Calculated properties

compound & symmetry & case & theory & effective mass of electrons [m_0] \\
\hline
magnesium zinc hafnium oxide (MgZnHfO$_{4}$) & Imma, no. 74 & - & AK13 & 0.54 \\
Pb$_{4}$ZnS$_{3}$Se$_{2}$ & I4mm, no. 107 & - & TASK & 0.26 \\
ordered Na$_{2}$Se$_{0.5}$S$_{0.5}$ & Pmmn, no. 59 & m/n superlattice, m = 2, n = 2 & PBEsol & 0.25 \\
calcium cadmium zinc sulfide (CaCdZn$_{2}$S$_{4}$) & Amm2, no. 38 & - & r2SCAN & 0.20 \\
ordered Cs$_{0.75}$K$_{0.25}$I & Cmmm, no. 65 & - & HSE06 & 0.36 \\
barium magnesium fluoride (Ba$_{2}$MgF$_{6}$) & I4/mmm, no. 139 & - & r2SCAN & 0.66 \\
NaInSTe & Cc, no. 9 & - & PBEsol & 0.22 \\
hafnium tin carbide (HfSn$_{2}$C$_{3}$) & P3m1, no. 156 & - & r2SCAN & 0.59 \\